Calculated properties

Task: estimate the HSE06 on r2SCAN geometries result for an O atom (bonded to 1 In and 3 Zn; to 2 In and 2 Zn without the defect; 3.39 Å from the defect) at interstitial H (charge -1; as a hydroxyl; nearest metals Zn at 2.4 Å, Zn at 2.5 Å, In at 2.5 Å, In at 2.9 Å and In at 3.3 Å) in amorphous In-Ga-Zn-O (In:Ga:Zn = 5:1:3) (remark: such values missed their lab check; a learned potential made the glass; it may ionize in a larger cell; metals trap two of the electrons, and in HSE06 such forms are almost never as stable as charge +1; includes a lasting rearrangement of the glass).
Answer: ¹⁷O quadrupole coupling C_Q (eQV_zz/h) -2.48 MHz

Task: estimate the HSE06 on r2SCAN+rVV10 geometries result for an isolated slab with 6 metal-atom layers built from bulk ferroelectric Pca21 Hf<sub>0.5</sub>Zr<sub>0.5</sub>O<sub>2</sub> in the (001) orientation (polar axis ∥ c, alternating Hf/Zr planes, relaxed in-plane cell, as-cut areas, clean, +/− faces from as-cut P) (remark: not checked against measurements; the film left that phase as it relaxed, and what it became depends on the search).
Answer: slab energy in excess of the bulk crystal divided by the total area of both surfaces 0.813 J/m^2, energy with respect to the bulk monoclinic (P21/c) phase 290.8 meV per cation and E<sub>vac</sub>(P+ face) − E<sub>vac</sub>(P− face) 0.01 eV

Q: What does DD-PBE0 on HSE06 geometries give for a substitutional tin dopant paired with a substitutional nitrogen dopant in Si (charge 0, spin 1/2, about C3v symmetry, nucleus: Si with 4 Si at 2.34 to 2.36 Å, 3.94 Å from the atom with the most spin, mean of 3 alike) (remark: the isotropic part lacks core polarization)?
A: The ²⁹Si isotropic hyperfine coupling constant is -18.1 MHz and the silicon-29 dipolar hyperfine coupling constant (A∥ − A<sub>iso</sub>)/2 is -2.18 MHz.

Q: What does LDA on rescaled PBEsol geometries give for the (6 5 -1) face of Mo in Im-3m (vicinal to (110), no surface reconstruction) (remark: not checked against measurements)?
A: The E<sub>surf</sub> is 3.38 J/m^2.